Calculated properties

Crystal; Symmetry; System; Method; Remark; Result
Y3Al5O12 garnet; -; Ru_Al center, site 16a, first shell 6 × O at 1.92 Å on average, μi = μi(elemental); r2SCAN with HSE06 band edges; not checked against measurements; "defect formation energy with EF halfway between the VBM and CBM 6.56 eV; defect charge state q (EF at midgap) 1 e"
cuprite Cu2O; -; Sn_Cu center, μi = μi(pure element) for every species; r2SCAN with HSE06 band edges; "not converged with the cell's size; not checked against measurements"; "defect formation energy with EF halfway between the VBM and CBM 0.50 eV; defect charge state q (EF at midgap) 1 e"
ZnInGaO4; R3m; Li_In center, μi = μi(pure element) for every species; rev-vdW-DF2 with HSE06 band edges; not checked against measurements; "defect formation energy with EF halfway between the VBM and CBM 2.96 eV; defect charge state q (EF at midgap) -2 e"
WO3; P2_1/c; Ru_W center, μi = μi(pure element) for every species; HSE06; "a hybrid suits this metal reservoir poorly; not checked against measurements"; "defect formation energy with EF halfway between the VBM and CBM 6.62 eV; defect charge state q (EF at midgap) -1 e; formation energy at the VBM for charge state +2 5.17 eV; formation energy at the VBM for charge state +1 5.89 eV; formation energy at the VBM for charge state 0 6.84 eV; formation energy at the VBM for charge state -1 8.18 eV"
alpha-AlF3; R-3c; Ta on Al's site, with the pure elements as reservoirs; r2SCAN with HSE06 band edges; not checked against measurements; "defect formation energy with EF halfway between the VBM and CBM 3.69 eV; defect charge state q (EF at midgap) 1 e"
CuAu-ordered GaAlAs2; P-4m2; Mn_Ga center, ordered alloy, chemical potentials referenced to the elemental phases; r2SCAN with HSE06 band edges; not checked against measurements; "defect formation energy with EF halfway between the VBM and CBM 0.44 eV; defect charge state q (EF at midgap) -1 e"
ferroelectric LiNbO3; R3c; Ta_i center, μi = μi(pure element) for every species; rev-vdW-DF2 with HSE06 band edges; "a lower state may be missing; an unsure finite-size correction; the guest may have taken a host atom's site; not checked against measurements"; "defect formation energy with EF halfway between the VBM and CBM -6.07 eV; defect charge state q (EF at midgap) 5 e"
beta-Ga2O3; -; Au_i center, μi = μi(pure element) for every species; rev-vdW-DF2 with HSE06 band edges; "a lower state may be missing; not checked against measurements"; "defect formation energy with EF halfway between the VBM and CBM 4.15 eV; defect charge state q (EF at midgap) 1 e"
anatase (TiO2); -; Cu_i center, μi = μi(pure element) for every species; r2SCAN with HSE06 band edges; "a lower state may be missing; not checked against measurements"; "defect formation energy with EF halfway between the VBM and CBM -0.75 eV; defect charge state q (EF at midgap) 2 e"
GaN; -; Co_i center, μi = μi(pure element) for every species; r2SCAN with HSE06 band edges; "a lower state may be missing; not checked against measurements"; "defect formation energy with EF halfway between the VBM and CBM 4.20 eV; defect charge state q (EF at midgap) 1 e"
3C-SiC; -; Au_Si center, μi = μi(pure element) for every species; HSE06; not checked against measurements; "defect formation energy with EF halfway between the VBM and CBM 6.79 eV; defect charge state q (EF at midgap) 0.00 e; formation energy at the VBM for charge state +2 6.13 eV; formation energy at the VBM for charge state +1 6.21 eV; formation energy at the VBM for charge state 0 6.79 eV; formation energy at the VBM for charge state -1 8.43 eV"
zinc-blende GaSb; F-43m; C on Ga's site, with the pure elements as reservoirs; r2SCAN+rVV10 with HSE06 band edges; "an unsure finite-size correction; a lower state may be missing; not checked against measurements"; "defect formation energy with EF halfway between the VBM and CBM 4.52 eV; defect charge state q (EF at midgap) 0.00 e"